Simulation summary

## orthorhombic hafnium titanium carbide Hf2TiC3 (space group Immm, No. 71)
PBE results
DOS within ~0.2 eV of EF: 0.141 states/eV per atom

## orthorhombic Rb2Al2As2O7 (space group Imm2, No. 44)
PBEsol results
computed largest spacing between adjacent energy levels near the Fermi level: 3.507 eV
computed HOMO-LUMO energy gap ΔEHL: 3.507 eV

## Na3SbS4 (space group I-43m), (001) surface, 14.2 Å film
LDA results
electron affinity: 4.12 eV

## hexagonal intermetallic AuCu (space group P-6m2, No. 187)
PBE results
a-axis lattice constant: 2.859 Å
c-axis length: 4.334 Å
D_calc: 14.10 g cm⁻³
mean nearest-neighbour (NN) spacing: 2.724 Å
separation of the closest pair of atoms: 2.724 Å
expt.: AuCu (tetra-auricupride, P4/mmm): density 15.03 g/cm³

## In (space group I4/mmm)
r²SCAN results
DOS within ~0.2 eV of EF: 0.442 states/eV per atom
average vF: 15.28 10⁵ m/s

## tetragonal KAg2SbS4 (space group I-42m, No. 121), point defect Mn_Ag, 1 of 8 replaced
MACE-MPA-0 (machine-learned potential) results
substitution energy E_sub: -0.56 eV

## orthorhombic barium strontium titanium oxide BaSrTi2O6 (space group Pmm2, No. 25)
LDA+U results
computed energy band gap: 2.16 eV
expt.: Ba0.5Sr0.5TiO3 (alloy, Pm-3m): optical gap 3.2 eV (film, spin-coated at 8000 rpm on Si(100), annealed 850 C, reflectance Tauc plot)

## orthorhombic CuIn5S4Se4 (space group Cmm2, No. 35), neutral point defect O_i, 28-site supercell, all Δμ = 0 relative to the elemental phases
SevenNet-l3i5+D3(BJ) (machine-learned potential) results
formation energy E_f: -0.20 eV

## monoclinic magnesium cadmium mercury selenide MgCd4HgSe6 (space group Cm, No. 8)
r²SCAN results
formation enthalpy: -0.78 eV per atom

## orthorhombic vanadium tungsten silicide VWSi4(010) surface (space group Cmmm, No. 65), 7.8 Å slab
optB88-vdW results
DOS within ~0.2 eV of EF: 0.620 states/eV per atom

## monoclinic iridium palladium nickel germanide IrPd2NiGe2(010) surface (space group P2_1/m, No. 11), 7.5 Å slab
rVV10 results
remark: doubtful: it includes the strain energy of another functional's geometry
surface energy: 1.59 J/m^2

## Pd2Au3Sb2Si3 (space group P2/m)
PET-OMat-S (machine-learned potential) results
V/N: 19.0 Å³ per atom

## tetragonal intermetallic MoNi4(110) surface (space group I4/m, No. 87), 4.1 Å slab
vdW-DF2 results
DOS within ~0.2 eV of EF: 1.520 states/eV per atom

## cadmium arsenide CdAs, (010) slab, t ≈ 8 Å, outermost As atoms replaced with Sb
PBE+D4 results
electron affinity: 3.72 eV

## orthorhombic W2GeSi3(010) surface (space group Amm2, No. 38), 9.2 Å slab
MS2 results
E_vac − EF: 4.43 eV

## trigonal ZnMgSeTe (space group P3m1, No. 156), neutral point defect V_Te, supercell of 36 atoms
PBE results
mean outward relaxation of the nearest neighbours around the defect: -0.253 Å
maximum host-atom displacement: 0.686 Å

## Nb2MnSi6 (space group C222), (001) surface, 19.6 Å film
PBE results
surface energy: 1.94 J/m^2

## trigonal yttrium bromide YBr (space group P-3m1, No. 164), 2D form, 2-layer
r2SCAN+D3(BJ) results
energy of cleavage: 0.24 J/m^2

## monoclinic CrNbS2Se2 (space group P2/m, No. 10)
vdW-DF results
remark: doubtful: it includes the strain energy of another functional's geometry
formation enthalpy: -0.81 eV per atom

## nickel antimonide NiSb2, (100) slab, t ≈ 10 Å, outermost Sb atoms replaced with As
PBE results
E_vac − EF: 4.71 eV

## orthorhombic strontium zirconium tin oxide Sr3Zr2SnO9 (space group Cmmm, No. 65)
PBE results
conduction-band effective mass: 0.46 m_e

## Si-II
r²SCAN results
DOS within ~0.2 eV of EF: 0.329 states/eV per atom
average vF: 13.15 10⁵ m/s

## orthorhombic yttrium scandium indium nitride Y2Sc3In2N7 (space group Imm2, No. 44)
PBE results
a-axis lattice constant: 3.320 Å
b: 4.728 Å
c-axis length: 22.98 Å

## monoclinic Cd5SeTe4 (space group Cm, No. 8), neutral point defect V_Te (site 3 of 4), 30-site supercell, all Δμ = 0 relative to the elemental phases
LDA results
remark: doubtful: it includes the strain energy of another functional's geometry
formation energy E_f: 3.41 eV